{"compound": "NiCu₂Pt", "space_group": "No. 216", "method": "DFT (LDA)", "net magnetic moment μ [μ_B/atom]": 0.00}
{"compound": "V₂CN", "space_group": "No. 156", "system": "on the lattice of Nb2CN", "method": "DFT-PBEsol", "remark": "doubtful", "net magnetic moment μ [μ_B/atom]": 0.38}
{"compound": "VSb₂", "space_group": "No. 140", "system": "on the lattice of TiSb2", "method": "DFT (LDA)", "net magnetic moment μ [μ_B/atom]": 0.00}
{"compound": "TaVC₂", "space_group": "No. 187", "system": "on the lattice of TaNbC2", "method": "DFT (LDA)", "net magnetic moment μ [μ_B/atom]": 0.00}
{"compound": "CoCuAl₂", "space_group": "No. 225", "system": "on the lattice of RhCuAl2", "method": "DFT-r2SCAN", "net magnetic moment μ [μ_B/atom]": 0.23}
{"compound": "ZrNi₂Ga", "space_group": "No. 225", "system": "on the lattice of TiNi2Ga", "method": "DFT (LDA)", "net magnetic moment μ [μ_B/atom]": 0.00}
{"compound": "FeSb", "space_group": "No. 194", "method": "DFT-PBE", "remark": "not the ground state", "net magnetic moment μ [μ_B/atom]": 0.66}
{"compound": "HfNi₂Al", "space_group": "No. 225", "system": "on the lattice of HfPd2Al", "method": "DFT-PBEsol", "net magnetic moment μ [μ_B/atom]": 0.00}
{"compound": "K2CuBr4", "space_group": "P4/mmm", "system": "on the lattice of K2PdBr4", "method": "DFT (LDA)", "net magnetic moment μ [μ_B/atom]": 0.00}
{"compound": "NiTe", "space_group": "No. 194", "system": "on the lattice of PdTe", "method": "r2SCAN+rVV10", "net magnetic moment μ [μ_B/atom]": 0.00}
{"compound": "NiMo", "space_group": "No. 221", "system": "on the lattice of WMo", "method": "DFT-PBEsol", "net magnetic moment μ [μ_B/atom]": 0.00}
{"compound": "CsVBr₃", "space_group": "No. 194", "system": "on the lattice of CsCdBr3", "method": "DFT (LDA)", "net magnetic moment μ [μ_B/atom]": 0.60}
{"compound": "VSe", "space_group": "No. 194", "method": "DFT-PBEsol", "remark": "not the ground state", "net magnetic moment μ [μ_B/atom]": 1.00}
{"compound": "B2 CoGa", "space_group": "No. 221", "system": "on the lattice of CoAl", "method": "DFT-PBE", "net magnetic moment μ [μ_B/atom]": 0.05}
{"compound": "NbCu3", "space_group": "Pm-3m", "system": "on the lattice of NbZn3", "method": "DFT-PBEsol", "net magnetic moment μ [μ_B/atom]": 0.00}
{"compound": "NiCu", "space_group": "No. 123", "system": "on the lattice of AuCu", "method": "DFT-PBEsol", "net magnetic moment μ [μ_B/atom]": 0.19}
{"compound": "TiF₂", "space_group": "No. 225", "method": "DFT-r2SCAN", "net magnetic moment μ [μ_B/atom]": 0.67}
{"compound": "TaWTi₂", "space_group": "No. 216", "method": "DFT-PBEsol", "remark": "doubtful", "net magnetic moment μ [μ_B/atom]": 0.06}
{"compound": "VZrCSi", "space_group": "No. 123", "system": "on the lattice of HfZrCSi", "method": "DFT-r2SCAN", "net magnetic moment μ [μ_B/atom]": 0.21}
{"compound": "NbFe₂Al", "space_group": "No. 225", "system": "on the lattice of NbRu2Al", "method": "DFT-PBEsol", "net magnetic moment μ [μ_B/atom]": 0.00}
{"compound": "LiTiO₂", "space_group": "No. 141", "system": "on the lattice of LiInO2", "method": "DFT-PBE", "net magnetic moment μ [μ_B/atom]": 0.25}
{"compound": "VZr₂N₃", "space_group": "No. 139", "method": "DFT (LDA)", "remark": "not the ground state", "net magnetic moment μ [μ_B/atom]": 0.00}
{"compound": "TiGa₂", "space_group": "No. 191", "method": "DFT-r2SCAN", "net magnetic moment μ [μ_B/atom]": 0.19}
{"compound": "VNi₃", "space_group": "No. 139", "system": "on the lattice of NbNi3", "method": "DFT (LDA)", "net magnetic moment μ [μ_B/atom]": 0.00}
{"compound": "AgNi", "space_group": "P-3m1", "method": "DFT (LDA)", "remark": "doubtful", "net magnetic moment μ [μ_B/atom]": 0.27}
{"compound": "ZrCoSb", "space_group": "No. 216", "system": "on the lattice of TiCoSb", "method": "DFT-PBEsol", "net magnetic moment μ [μ_B/atom]": 0.00}
{"compound": "HfVN2", "space_group": "R3m", "method": "DFT-PBEsol", "net magnetic moment μ [μ_B/atom]": 0.29}
{"compound": "NiAg3", "space_group": "P-6m2", "method": "DFT-PBE", "remark": "doubtful", "net magnetic moment μ [μ_B/atom]": 0.01}
{"compound": "CoNiAl₂", "space_group": "No. 123", "method": "DFT-PBE", "net magnetic moment μ [μ_B/atom]": 0.07}
{"compound": "LiNi₂Ge", "space_group": "No. 225", "system": "on the lattice of LiNi2Sn", "method": "DFT (LDA)", "net magnetic moment μ [μ_B/atom]": 0.00}
{"compound": "NiSe", "space_group": "No. 194", "system": "on the lattice of NiS", "method": "vdW-DF2", "net magnetic moment μ [μ_B/atom]": 0.00}
{"compound": "TiAl", "space_group": "No. 187", "system": "1 + 1 superlattice", "method": "DFT-r2SCAN", "net magnetic moment μ [μ_B/atom]": 0.35}